Relaxed structures from a DFT study of In on Ga's site at the Ga core of the perfect 60° dislocation in GaP (F-43m)

They can include metastable forms and reference structures, such as a clean host or a free molecule. Learned potentials proposed many of the starting structures, and made any amorphous part.

The defect in the dipole's cell (Ga287InP288, charge -1, net moment 1 μB), relaxed in r2SCAN:
576
Lattice="18.2202 -18.9769 -0.8794 21.7806 18.9769 0.4988 0 0 15.4207" pbc="T T T"
P 23.78 -0.422 -0.239
P 22.112 -3.569 0.001
Ga 17.617 -2.766 -0.014
Ga 24.326 -2.754 0.003
P 20.063 -6.724 0.146
Ga 22.279 -5.934 0.126
P 15.469 -3.605 0.069
P 19.857 -16.206 0.192
Ga 15.501 -15.42 0.247
Ga 22.143 -15.408 0.192
P 22.3 -13.035 0.219
Ga 24.573 -12.273 0.236
Ga 17.864 -12.249 0.246
P 17.904 -9.888 0.247
P 24.623 -9.877 0.214
Ga 20.119 -9.089 0.204
P 26.881 -6.643 0.189
Ga 15.634 -5.952 0.204
P 29.18 -3.28 0.161
P 15.651 -13.059 0.305
Ga 26.877 -9.065 0.253
Ga 29.135 -5.739 0.25
P 10.662 -0.657 0.262
Ga 13.523 -9.118 0.362
P 13.469 -6.79 0.362
Ga 11.186 -2.926 0.386
Ga 31.67 -2.659 0.424
P 11.327 -9.891 0.485
Ga 9.106 -6.128 0.591
P 32.399 -0.396 0.574
P 38.906 -0.417 0.632
Ga 34.636 0.403 0.632
P 6.882 -6.777 0.697
P 9.096 -3.839 0.708
Ga 4.983 -2.744 0.845
P 35.067 2.752 0.809
Ga 33.112 6.772 0.929
P 5.521 -0.425 1.038
Ga 7.867 0.301 1.045
Ga 1.181 0.425 1.011
Ga 30.878 3.83 0.986
P 30.884 6.128 1.025
P 8.489 2.634 1.109
Ga 28.664 9.887 1.131
Ga 28.986 0.836 1.2
P 28.688 3.126 1.169
Ga 10.911 3.321 1.232
P 10.881 5.777 1.213
Ga 26.487 6.828 1.226
P 13.133 9.086 1.233
P 26.454 9.15 1.233
P 24.333 5.951 1.319
Ga 13.126 6.661 1.284
P 19.875 9.079 1.334
Ga 15.39 9.875 1.304
Ga 22.091 9.886 1.313
P 22.147 12.249 1.338
P 15.453 12.265 1.305
Ga 24.361 13.072 1.302
P 15.621 2.729 1.413
Ga 17.838 3.542 1.444
Ga 24.468 3.596 1.37
P 17.695 5.913 1.363
Ga 19.913 6.712 1.363
Ga 17.723 13.035 1.35
P 17.922 15.403 1.408
P 24.535 15.428 1.377
Ga 20.207 16.217 1.418
P 13.863 -0.51 1.497
P 22.312 2.755 1.462
Ga 16.012 0.37 1.595
P 20.515 -0.421 1.683
P 27.074 -0.335 1.664
Ga 22.682 0.406 1.671
P 18.756 -3.571 1.936
Ga 20.942 -2.767 1.9
P 25.57 -3.508 1.972
Ga 14.347 -2.809 1.978
Ga 27.818 -2.611 1.996
Ga 18.786 -15.404 2.128
Ga 21.192 -12.243 2.147
P 21.242 -9.872 2.134
Ga 23.482 -9.086 2.132
P 16.744 -6.74 2.132
P 23.446 -6.706 2.068
Ga 18.934 -5.931 2.066
Ga 25.682 -5.887 2.092
P 16.543 -16.23 2.162
P 18.952 -13.04 2.167
Ga 14.595 -12.237 2.246
P 27.997 -9.912 2.198
Ga 16.808 -9.092 2.18
P 30.267 -6.61 2.208
P 14.614 -9.897 2.275
Ga 12.371 -6.03 2.307
Ga 32.558 -5.885 2.349
P 12.256 -3.71 2.292
Ga 10.224 -9.156 2.436
P 32.719 -3.501 2.397
P 10.201 -6.85 2.492
Ga 35.065 -2.752 2.461
Ga 5.843 -5.962 2.649
P 35.597 -0.421 2.579
Ga 37.874 0.402 2.573
In 31.141 0.59 2.563
P 5.932 -3.625 2.747
Ga 8.144 -2.967 2.676
Ga 34.08 3.643 2.751
P 34.176 5.975 2.832
P 2.213 -0.395 2.933
P 31.879 3.007 2.883
P 8.763 -0.7 2.997
Ga 4.503 0.416 2.963
P 5.013 2.755 2.997
Ga 7.364 3.478 3.031
Ga 29.793 6.842 2.985
P 29.77 9.153 3.037
Ga 27.635 3.786 3.129
P 7.466 5.877 3.051
P 27.592 6.1 3.143
Ga 9.751 6.631 3.12
Ga 12.008 9.932 3.139
P 12.172 2.613 3.198
P 14.303 5.888 3.234
P 16.521 9.076 3.24
P 23.184 9.094 3.235
Ga 25.374 9.924 3.175
P 25.411 12.263 3.216
Ga 12.621 0.242 3.316
P 25.56 2.817 3.318
Ga 14.408 3.497 3.301
P 21.037 5.923 3.297
Ga 16.543 6.695 3.277
Ga 23.229 6.737 3.25
Ga 18.761 9.867 3.261
P 18.825 12.238 3.276
Ga 21.066 13.044 3.275
P 21.264 15.407 3.336
Ga 23.51 16.243 3.32
P 19.001 2.75 3.396
Ga 21.189 3.561 3.375
P 17.189 -0.425 3.571
P 23.851 -0.401 3.634
Ga 19.362 0.394 3.572
Ga 25.991 0.494 3.561
Ga 17.617 -2.766 3.842
P 15.469 -3.605 3.924
P 22.121 -3.559 3.856
Ga 24.337 -2.743 3.855
P 19.856 -16.205 4.048
Ga 22.143 -15.408 4.047
P 20.067 -6.719 4.001
P 26.88 -6.644 4.043
Ga 22.284 -5.927 3.98
P 29.166 -3.282 4.013
Ga 15.495 -15.42 4.1
P 22.299 -13.035 4.074
Ga 24.572 -12.273 4.092
Ga 17.862 -12.249 4.102
P 17.905 -9.887 4.102
P 24.622 -9.877 4.069
Ga 20.12 -9.086 4.06
Ga 26.877 -9.066 4.107
Ga 15.634 -5.952 4.059
Ga 29.133 -5.742 4.102
P 10.663 -0.656 4.119
P 15.648 -13.058 4.159
Ga 13.524 -9.118 4.217
P 13.469 -6.79 4.218
Ga 11.186 -2.926 4.242
P 11.328 -9.892 4.341
Ga 31.63 -2.649 4.331
Ga 9.106 -6.128 4.446
P 38.907 -0.419 4.49
Ga 34.553 0.423 4.504
P 6.883 -6.778 4.553
P 9.097 -3.84 4.564
P 32.262 -0.346 4.596
Ga 4.983 -2.745 4.7
P 35.053 2.759 4.658
Ga 30.902 3.836 4.838
Ga 33.117 6.771 4.781
P 5.523 -0.426 4.892
Ga 7.869 0.301 4.9
Ga 1.181 0.426 4.865
P 30.888 6.13 4.896
P 8.489 2.634 4.963
P 28.743 3.039 5.021
Ga 28.665 9.885 4.988
Ga 10.911 3.321 5.087
P 10.88 5.777 5.068
Ga 13.125 6.661 5.138
Ga 26.491 6.826 5.082
P 13.132 9.086 5.087
P 26.455 9.148 5.09
Ga 24.461 3.602 5.239
P 17.695 5.913 5.218
P 24.334 5.955 5.178
Ga 19.913 6.711 5.219
P 19.875 9.078 5.19
Ga 15.39 9.874 5.158
Ga 22.091 9.885 5.169
P 22.147 12.248 5.194
P 15.454 12.264 5.161
Ga 17.724 13.034 5.206
Ga 24.362 13.07 5.16
P 24.536 15.427 5.233
P 15.622 2.729 5.269
P 22.311 2.755 5.32
Ga 17.838 3.542 5.299
P 17.923 15.402 5.263
Ga 20.207 16.215 5.273
P 13.863 -0.511 5.353
P 20.524 -0.42 5.536
P 27.164 -0.328 5.542
Ga 16.011 0.37 5.452
Ga 22.695 0.406 5.519
P 18.758 -3.571 5.791
P 25.576 -3.504 5.827
Ga 14.347 -2.809 5.833
Ga 20.945 -2.767 5.755
Ga 29.077 0.882 5.782
P 23.449 -6.702 5.923
Ga 18.934 -5.93 5.92
Ga 25.686 -5.887 5.946
Ga 27.834 -2.641 5.872
P 16.538 -16.229 6.015
Ga 18.784 -15.404 5.982
P 18.951 -13.039 6.022
Ga 21.192 -12.242 6.002
P 21.243 -9.87 5.99
Ga 16.806 -9.094 6.035
Ga 23.484 -9.084 5.986
P 16.744 -6.741 5.987
Ga 14.592 -12.242 6.102
P 14.612 -9.901 6.13
P 27.997 -9.913 6.053
P 30.266 -6.613 6.061
P 12.256 -3.711 6.148
Ga 12.371 -6.03 6.162
Ga 32.56 -5.897 6.208
Ga 10.225 -9.157 6.292
P 10.201 -6.851 6.348
P 32.725 -3.519 6.258
Ga 35.067 -2.752 6.314
P 35.582 -0.415 6.421
Ga 37.866 0.403 6.421
Ga 5.843 -5.965 6.505
Ga 8.144 -2.968 6.531
Ga 31.357 0.68 6.526
P 5.932 -3.627 6.603
Ga 34.09 3.638 6.609
P 31.89 2.96 6.729
P 34.17 5.969 6.689
P 2.216 -0.394 6.785
Ga 4.505 0.416 6.817
Ga 29.797 6.847 6.847
P 8.763 -0.702 6.852
P 5.013 2.756 6.851
Ga 7.364 3.478 6.886
P 7.466 5.876 6.906
P 29.769 9.154 6.897
Ga 27.654 3.774 6.97
P 27.601 6.086 6.991
Ga 9.751 6.631 6.975
Ga 12.008 9.93 6.994
Ga 25.378 9.916 7.035
P 12.171 2.612 7.052
P 14.302 5.888 7.088
Ga 16.542 6.694 7.131
Ga 23.23 6.737 7.109
P 16.52 9.075 7.094
P 23.184 9.093 7.091
Ga 18.759 9.866 7.116
P 18.826 12.237 7.13
P 25.412 12.257 7.073
Ga 21.066 13.043 7.129
Ga 12.619 0.241 7.17
P 25.574 2.81 7.171
Ga 14.407 3.496 7.155
Ga 21.19 3.56 7.234
P 21.038 5.922 7.153
P 21.265 15.406 7.19
Ga 23.511 16.245 7.173
P 19.002 2.749 7.252
P 17.193 -0.425 7.425
Ga 19.369 0.394 7.426
Ga 25.992 0.483 7.433
P 23.856 -0.409 7.486
P 22.123 -3.56 7.711
Ga 17.618 -2.766 7.697
Ga 24.341 -2.751 7.714
Ga 22.285 -5.928 7.836
P 15.469 -3.606 7.779
P 19.855 -16.205 7.901
Ga 22.143 -15.408 7.901
P 22.299 -13.035 7.929
Ga 24.572 -12.273 7.946
P 24.622 -9.876 7.924
Ga 20.12 -9.086 7.915
P 20.067 -6.719 7.856
P 26.881 -6.644 7.899
Ga 15.634 -5.953 7.914
P 29.17 -3.289 7.877
Ga 15.499 -15.419 7.957
P 15.648 -13.058 8.016
Ga 17.863 -12.248 7.957
P 17.905 -9.886 7.958
Ga 26.877 -9.067 7.963
Ga 29.136 -5.75 7.959
P 10.662 -0.658 7.975
Ga 13.522 -9.122 8.073
P 13.468 -6.793 8.073
Ga 11.185 -2.927 8.097
P 11.326 -9.898 8.197
Ga 31.633 -2.634 8.169
Ga 9.105 -6.13 8.302
P 38.908 -0.419 8.335
P 6.881 -6.781 8.41
P 9.095 -3.841 8.419
P 32.263 -0.314 8.403
Ga 34.57 0.422 8.362
P 35.058 2.759 8.519
Ga 4.984 -2.743 8.554
Ga 33.114 6.765 8.64
P 5.526 -0.425 8.746
Ga 1.183 0.426 8.716
Ga 30.9 3.805 8.695
P 30.89 6.105 8.747
Ga 7.871 0.301 8.755
P 8.49 2.634 8.818
Ga 28.664 9.882 8.847
P 28.74 3.014 8.883
Ga 10.911 3.321 8.942
P 10.88 5.777 8.923
Ga 26.502 6.798 8.944
P 13.133 9.085 8.942
P 26.46 9.128 8.946
P 24.337 5.948 9.034
Ga 13.125 6.66 8.993
P 19.873 9.078 9.043
Ga 15.391 9.868 9.014
Ga 22.089 9.885 9.023
P 22.147 12.248 9.047
P 15.457 12.256 9.017
Ga 24.36 13.075 9.01
P 15.619 2.728 9.123
Ga 24.475 3.596 9.1
P 17.693 5.911 9.071
Ga 19.91 6.711 9.072
Ga 17.726 13.033 9.059
P 17.926 15.401 9.114
P 24.536 15.43 9.085
Ga 20.21 16.215 9.126
P 13.86 -0.512 9.206
P 22.32 2.753 9.175
Ga 17.835 3.541 9.153
Ga 16.008 0.369 9.303
P 20.532 -0.419 9.39
P 27.166 -0.337 9.412
Ga 22.706 0.405 9.379
P 18.758 -3.571 9.645
Ga 20.946 -2.767 9.61
P 25.576 -3.507 9.687
Ga 14.345 -2.811 9.688
Ga 27.835 -2.648 9.736
Ga 29.083 0.862 9.676
Ga 18.787 -15.403 9.837
P 21.243 -9.871 9.845
Ga 23.483 -9.085 9.842
P 16.744 -6.741 9.842
P 23.448 -6.704 9.779
Ga 18.934 -5.931 9.776
Ga 25.686 -5.89 9.804
P 16.543 -16.229 9.871
P 18.952 -13.039 9.877
Ga 21.192 -12.242 9.857
P 27.997 -9.913 9.909
Ga 16.806 -9.094 9.89
P 30.267 -6.615 9.918
Ga 14.592 -12.243 9.959
P 14.611 -9.902 9.986
Ga 12.369 -6.033 10.017
P 12.255 -3.713 10.002
Ga 10.223 -9.162 10.148
Ga 32.561 -5.892 10.054
P 32.726 -3.509 10.097
P 10.199 -6.856 10.203
Ga 35.072 -2.755 10.167
P 35.601 -0.421 10.27
Ga 37.88 0.403 10.271
Ga 5.841 -5.961 10.359
Ga 8.143 -2.967 10.386
Ga 31.373 0.683 10.363
P 5.931 -3.623 10.457
Ga 34.089 3.638 10.47
P 34.17 5.969 10.548
P 2.22 -0.395 10.636
P 31.889 2.96 10.597
P 8.762 -0.7 10.708
Ga 4.507 0.416 10.67
P 5.014 2.756 10.706
Ga 7.365 3.478 10.74
Ga 29.799 6.828 10.703
P 29.77 9.14 10.75
P 7.466 5.876 10.761
Ga 9.751 6.631 10.83
Ga 12.009 9.928 10.85
P 12.171 2.612 10.908
Ga 27.678 3.726 10.876
P 14.302 5.887 10.944
P 27.61 6.05 10.856
P 16.522 9.07 10.949
P 23.182 9.093 10.943
Ga 25.371 9.925 10.876
P 25.409 12.264 10.921
Ga 12.62 0.241 11.026
P 25.577 2.798 11.035
Ga 14.407 3.496 11.011
P 21.034 5.922 11.004
Ga 16.543 6.69 10.986
Ga 23.226 6.736 10.961
Ga 18.76 9.865 10.971
P 18.828 12.235 10.983
Ga 21.067 13.042 10.983
P 21.268 15.405 11.043
Ga 23.514 16.244 11.028
P 18.999 2.749 11.103
Ga 21.188 3.56 11.084
P 17.186 -0.427 11.274
P 23.861 -0.409 11.347
Ga 19.358 0.393 11.272
Ga 26.008 0.472 11.317
P 15.467 -3.608 11.634
P 22.121 -3.562 11.567
Ga 17.616 -2.768 11.55
Ga 24.339 -2.752 11.574
P 20.066 -6.72 11.711
Ga 22.284 -5.93 11.691
P 29.17 -3.292 11.735
P 19.859 -16.205 11.756
Ga 15.501 -15.419 11.813
Ga 22.145 -15.408 11.756
P 22.3 -13.035 11.784
Ga 24.573 -12.274 11.802
Ga 17.863 -12.249 11.812
P 17.904 -9.887 11.813
P 24.622 -9.877 11.779
Ga 20.12 -9.087 11.77
Ga 26.877 -9.068 11.818
P 26.88 -6.645 11.756
Ga 15.632 -5.955 11.769
Ga 29.135 -5.75 11.816
P 10.662 -0.657 11.829
P 15.649 -13.059 11.871
Ga 13.52 -9.124 11.928
P 13.467 -6.795 11.928
Ga 11.185 -2.927 11.951
Ga 31.635 -2.647 12.016
P 11.323 -9.902 12.053
Ga 9.105 -6.128 12.156
P 38.923 -0.421 12.183
P 32.295 -0.337 12.206
Ga 34.596 0.416 12.21
P 6.881 -6.777 12.261
P 9.095 -3.84 12.274
Ga 4.982 -2.743 12.41
P 35.061 2.757 12.375
Ga 33.108 6.758 12.499
P 5.522 -0.424 12.603
Ga 7.868 0.301 12.611
Ga 1.192 0.425 12.568
Ga 30.879 3.785 12.568
P 30.885 6.09 12.607
P 8.489 2.634 12.674
Ga 28.662 9.887 12.694
P 28.746 2.945 12.803
Ga 10.911 3.32 12.798
P 10.88 5.776 12.778
Ga 13.125 6.66 12.849
Ga 26.484 6.831 12.771
P 13.133 9.084 12.798
P 26.452 9.152 12.785
P 17.694 5.912 12.929
P 24.332 5.948 12.882
Ga 19.912 6.711 12.928
P 19.874 9.078 12.9
Ga 15.392 9.866 12.865
Ga 22.09 9.886 12.878
P 22.146 12.249 12.904
P 15.459 12.253 12.862
Ga 17.727 13.03 12.912
Ga 24.361 13.072 12.867
P 24.535 15.428 12.942
P 15.621 2.728 12.978
P 22.309 2.755 13.024
Ga 17.837 3.541 13.008
Ga 24.467 3.593 12.956
P 17.932 15.398 12.965
Ga 20.215 16.214 12.979
P 13.863 -0.511 13.062
P 20.506 -0.424 13.234
Ga 16.011 0.37 13.159
Ga 22.671 0.404 13.216
P 27.172 -0.337 13.286
P 18.754 -3.573 13.5
P 25.571 -3.511 13.543
Ga 14.347 -2.809 13.543
Ga 20.941 -2.77 13.464
P 23.446 -6.707 13.635
Ga 18.932 -5.933 13.631
Ga 27.827 -2.639 13.589
P 16.547 -16.229 13.725
Ga 18.789 -15.403 13.692
P 18.953 -13.039 13.732
Ga 21.193 -12.243 13.712
P 21.242 -9.872 13.7
Ga 16.805 -9.095 13.745
Ga 23.482 -9.087 13.697
P 16.742 -6.743 13.697
Ga 25.682 -5.89 13.66
Ga 14.592 -12.244 13.814
P 14.611 -9.903 13.841
P 27.997 -9.914 13.764
P 30.266 -6.615 13.774
Ga 12.371 -6.03 13.872
Ga 32.564 -5.907 13.9
P 12.256 -3.711 13.857
P 32.739 -3.534 13.932
Ga 29.06 0.837 13.859
Ga 10.224 -9.155 14.001
Ga 35.079 -2.757 14.017
P 10.201 -6.85 14.057
P 35.636 -0.426 14.112
Ga 37.899 0.402 14.117
Ga 5.843 -5.963 14.214
Ga 8.143 -2.967 14.241
Ga 31.456 0.646 14.176
P 5.931 -3.625 14.313
Ga 34.089 3.633 14.328
P 34.171 5.966 14.404
P 2.213 -0.394 14.497
Ga 4.503 0.416 14.528
P 31.893 2.944 14.458
Ga 29.787 6.849 14.545
P 8.761 -0.7 14.563
P 5.013 2.756 14.562
Ga 7.364 3.478 14.596
P 7.466 5.876 14.616
P 29.769 9.158 14.599
Ga 27.634 3.831 14.669
P 27.578 6.131 14.688
Ga 9.751 6.63 14.686
Ga 12.008 9.929 14.705
Ga 25.375 9.92 14.735
P 12.172 2.613 14.763
P 14.303 5.888 14.799
Ga 16.543 6.694 14.843
Ga 23.23 6.738 14.814
P 16.52 9.076 14.806
P 23.183 9.094 14.799
Ga 18.76 9.867 14.827
P 18.826 12.238 14.841
P 25.411 12.261 14.779
Ga 21.066 13.044 14.84
Ga 12.621 0.242 14.881
P 25.574 2.795 14.877
Ga 14.408 3.496 14.866
Ga 21.188 3.559 14.94
P 21.037 5.922 14.861
P 21.264 15.408 14.902
Ga 23.51 16.245 14.885
P 18.999 2.749 14.96
P 17.19 -0.425 15.134
Ga 19.365 0.394 15.133
Ga 25.914 0.433 15.124
